DFT results

Within PBEsol ΔSCF on r2SCAN+rVV10 geometries, a surface Al atom (bonded to 3 N, and to Cl of the adsorbate; level with the adsorbate-free surface's top heavy atom; Al-N 1.78 to 1.90 Å, Al-adsorbate Cl 2.29 Å; one of 2 alike) beside intact adsorbed TaCl5 on bare AlN(10-10) (coverage 1.08 per nm²) (remark: its lab check passed, but had no case like this; partly dissociated, with a bond stretched by over 18%; at best metastable, as a reacted form is lower) is found to have an Al 2p3/2 binding energy shift relative to the substrate peak of 0.33 eV.

A surface Al atom (bonded to 5 O, and to O of the adsorbate; 1.7 Å below the adsorbate-free surface's top heavy atom) beside intact adsorbed MeOH on α-Al2O3 with a hydroxylated (1-102) facet carrying terminal OH at 4.1 nm⁻² and bridged OH at 4.1 nm⁻² (adsorption density 0.82 nm⁻²) was studied in r2SCAN ΔSCF on r2SCAN+rVV10 geometries, where its Al 2p3/2 binding energy shift relative to the substrate peak equals 0.24 eV, its ΔBE_initial(Al 2p3/2) vs. substrate peak equals 0.04 eV and its final-state component of the Al 2p3/2 CLS (referenced to the substrate line) equals 0.20 eV.